Computed values

With LDA, we obtain for Ca2ZrPbO6 (P4/mmm) a volume of 13.9 Å³/atom.